Computed values

1. α-Al2O3 (R-3c), La on Al's site next to Zr on Al's site, in its lowest form at each charge: HSE06 (remark: not checked against measurements) defect relaxation volume for q = 0 30.6 Å³
2. gaseous n-C4F9, name: nonafluorobutyl radical: G0W0@ωB97X-D3(BJ)//ωB97X-D3(BJ) (remark: not checked against measurements) binding energy of occupied level 7 counted down from the HOMO, degenerate levels counted once 17.0 eV, binding energy of occupied level 8 counted down from the HOMO, degenerate levels counted once 17.4 eV, binding energy of occupied level 9 counted down from the HOMO, degenerate levels counted once 17.8 eV, binding energy of occupied level 10 counted down from the HOMO, degenerate levels counted once 18.0 eV, binding energy of occupied level 11 counted down from the HOMO, degenerate levels counted once 18.5 eV, binding energy of occupied level 12 counted down from the HOMO, degenerate levels counted once 19.4 eV
3. amorphous ternary oxide containing gallium and zinc in a mole ratio of 2 to 1, H atom (of a hydroxyl; nearest O at 0.980 and 1.97 Å; its O has Ga at 1.88 Å (which has 4 O), Zn at 2.02 Å (4 O)) at interstitial H (charge +1; as a hydroxyl; nearest metals Ga at 2.4 Å, Zn at 2.4 Å, Ga at 2.6 Å, Ga at 3.1 Å and Ga at 3.3 Å): HSE06 on r2SCAN geometries (remark: such values missed their lab check, which had only other elements; a learned potential made the glass) NQCC C_Q for ²H 0.251 MHz, asymmetry parameter η of the electric field gradient tensor 0.04
4. amorphous ternary oxide containing indium and zinc in a mole ratio of 1 to 5, O atom (bonded to 4 Zn; 3.55 Å from the defect) at an O vacancy holding one H (charge +1; as H on metal; the missing O was bonded to 1 In and 3 Zn; nearest metals Zn at 2.0 Å, Zn at 2.2 Å, In at 2.6 Å, Zn at 2.7 Å and Zn at 3.2 Å): HSE06 on r2SCAN geometries (remark: such values missed their lab check; a learned potential made the glass; the sign means little, as η is near 1) C_Q(¹⁷O) -1.60 MHz
5. BHF2 adsorbed on Rh(100): r2SCAN+rVV10//rev-vdW-DF2 (remark: the same calculation in rev-vdW-DF2 missed its lab check; some starts fell apart, so it may be short-lived) ΔE_ads (negative for stable adsorption) -0.14 eV, formation energy referenced to gas-phase HF, BH3 and H2 -3.16 eV
6. adsorbed CH3CHCH2 → adsorbed CH2CHCH2 + adsorbed H on θ-CuAl2(101) with Al/Cu termination: harmonic transition-state theory on rev-vdW-DF2 (remark: this method missed its lab check on barriers; the surface itself rearranges) log10 of the reverse rate constant in s⁻¹ at 300 °C, per site at unit coverages 7.5
7. amorphous In-Ga oxide (In:Ga = 3:1), Ga atom (bonded to 6 O at 1.90 to 2.17 Å), defect-free, quenched sample 7: r2SCAN with semicore states (remark: such values missed their lab check; a learned potential made the glass) nuclear quadrupole coupling constant C_Q of ⁷¹Ga -12.7 MHz
8. amorphous InGaZnO4 surface at a coverage of 6.9 OH per nm², C atom (in C2H7O3Sn; bonded to 3 H and O; one of 2 alike) of the adsorbed product of the step O-Sn(OMe)3* + H2O → O-Sn(OH)(OMe)2* + MeOH (earlier: Sn(OMe)4 monomer binds at O-H and loses OMe as MeOH), at a coverage of 0.86/nm²: r2SCAN+rVV10 (remark: one small patch, and a learned potential made the glass; the surface is metastable, as it has a lower form; the product may have lower forms) distance from C to its nearest bonded H neighbour 1.09 Å, maximum C–H bond length 1.10 Å, C–O bond length 1.43 Å, vertical offset Δz from the highest non-H atom of the pre-adsorption surface 0.1 Å
9. W on Ga's site with added H near the interface of amorphous Al2O3 on amorphous InGa3Zn2O8, 6.4 Å into the amorphous InGa3Zn2O8 from interface 1: HISS (remark: one site in one model; shallow levels aren't counted; includes a wider rearrangement of the stack) energetically favored charge state with the Fermi level at the top of the valence band of amorphous InGa3Zn2O8 4 e, q(EF = E_CBM), a-InGa3Zn2O8 3 e
10. loss of one H atom from adsorbed CH2CHCHCH to the Ir(100) surface, leaving CH2CHCCH* and H*: optB88-vdW//rev-vdW-DF2 (remark: the same calculation in rev-vdW-DF2 missed its lab check) activation energy from the adsorbed reactant 0.46 eV
11. In2O3 with an amorphous structure, O atom (bonded to 4 In; 2.66 Å from the defect) at an O vacancy (charge 0; the missing O was bonded to 4 In; nearest metals In at 1.8 Å, In at 1.9 Å, In at 2.2 Å, In at 2.9 Å and In at 3.5 Å): HSE06 on r2SCAN geometries (remark: such values missed their lab check; a learned potential made the glass; it may ionize in a larger cell; the sign means little, as η is near 1) C_Q(¹⁷O) 2.38 MHz
12. single Pd adatom at an A step (with a square microfacet) of Ru(0001): transition-state theory on RPBE with PBEsol's prefactor (remark: the same calculation in r2SCAN+rVV10 missed its lab check on barriers) single-path hop rate of a step-attached adatom along the step foot at 25 °C 37000 s⁻¹, single-path hop rate of a step-attached adatom along the step foot at 100 °C 1.5e+06 s⁻¹, single-path hop rate of a step-attached adatom along the step foot at 250 °C 1.1e+08 s⁻¹, single-path hop rate of a step-attached adatom along the step foot at 400 °C 1.1e+09 s⁻¹